Computed values

formula & system & theory & remark & result \\
\hline
H-covered NbN(100) at a coverage of 2.6 H atoms/nm², starting from the clean surface & cell area 0.78 nm² & r2SCAN+rVV10 & - & mean Bader charge of added H bonded to 1 Nb -0.47 e; d(H-Nb), mean for added H bonded to 1 Nb 1.804 Å \\
4H-SiC(0001), with one H on each top Si atom, after replacing 9.2 H per nm² by Cl & 0.98 nm² cell & r2SCAN+rVV10 & a rebuilt layer, which a real surface needn't reach; on the hexagonally stacked one of this polytype's two terraces & mean Bader charge of added Cl bonded to 1 Si -0.77 e; d(Cl-Si), mean for added Cl bonded to 1 Si 2.039 Å \\
Pd(111) slab, initially bare, with F surface coverage of 11.4 atoms per square nanometre & cell area 0.79 nm² & r2SCAN+rVV10 & a rebuilt layer, which a real surface needn't reach; its electronic state is in doubt; r2SCAN+rVV10's magnetism here may be an artefact & mean Bader charge of added F bonded to 2 Pd -0.59 e; d(F-Pd), mean for added F bonded to 2 Pd 2.054 Å \\
initially bare ZrN(100), after adsorbing 2.4 S per nm² & 0.84 nm² cell & r2SCAN+rVV10 & - & mean Bader charge of added S bonded to 2 Zr -1.10 e; d(S-Zr), mean for added S bonded to 2 Zr 2.546 Å \\
pristine GaAs(110) after adsorption of 4.4 HCl/nm² & cell area 1.35 nm² & r2SCAN+rVV10 & - & mean Bader charge of added Cl bonded to 1 Ga -0.60 e; d(Cl-Ga), mean for added Cl bonded to 1 Ga 2.171 Å \\
H-covered cubic TaN(100) at a coverage of 7.8 H atoms/nm², starting from the clean surface & cell area 0.77 nm² & r2SCAN+rVV10 & a rebuilt layer, which a real surface needn't reach; r2SCAN+rVV10's magnetism here may be an artefact; the starting surface has a lower form & mean Bader charge of added H bonded to 2 Ta -0.55 e; d(H-Ta), mean for added H bonded to 2 Ta 1.930 Å \\
initially bare GaN(10-10), after replacing 2 N by 3 O at 4.1 places per nm² & cell area 0.99 nm² & r2SCAN+rVV10 & - & mean Bader charge of added O bonded to 3 Ga -1.33 e; d(O-Ga), mean for added O bonded to 3 Ga 1.898 Å \\
(010) surface of α-MoO$_3$ with 3.1 HBr per nm² adsorbed on the clean surface & cell area 1.29 nm² & r2SCAN+rVV10 & a rebuilt layer, which a real surface needn't reach; the slab may be too thin & mean Bader charge of added H bonded to 1 O 0.65 e; d(H-O), mean for added H bonded to 1 O 0.984 Å \\